Compound & Space group & Case & Functional & Remark & Result \\
\hline
orthorhombic ordered PbS$_{0.2}$Se$_{0.4}$Te$_{0.4}$ & Imm2 & - & PBEsol & - & calculated energy band gap 0.19 eV \\
GaAl2N2P & P21 & - & PET-OMat-S (machine-learned potential) & without LO-TO splitting & top zone-centre optical mode 648 1/cm \\
hexagonal SbVSe$_4$ & P$\bar{6}$m2 & -2% isotropic strain within the (0001) plane & PBE+D3(BJ) & - & lattice parameter along the a axis 3.395 Å; cell parameter along the c axis 13.01 Å; calculated density 6.250 g cm⁻³; average distance from each atom to its closest neighbor 2.641 Å; minimum first-shell distance around Se 2.510 Å; maximum distance from Se to its first-shell neighbors 2.772 Å \\
VTiGeSi3 & C2 & - & revPBE & doubtful: it includes the strain energy of another functional's geometry & formation enthalpy -0.39 eV/atom \\